Simulation summary

formula; case; method; remark; atomic s spin population ρ_s in the PAW sphere [electrons]; p contribution to the atom's net spin in its projector augmented-wave (PAW) sphere [electrons]
low-density amorphous InGaZnO4 (5.24 g/cm³); "O atom (neighbours Ga at 1.82 Å (which has 3 O), Zn at 2.05 Å (4 O), Zn at 2.15 Å (4 O), In at 2.53 Å (5 O); 2.06 Å from the defect) at an O vacancy (charge +1; the missing O was bonded to 2 Ga and 1 Zn; nearest metals Ga at 1.6 Å, Ga at 1.8 Å, Zn at 2.0 Å, Zn at 3.1 Å and Ga at 3.7 Å)"; HSE06 on r2SCAN geometries; "a learned potential made the glass; this form is never the stable one in HSE06"; 0.005; 0.080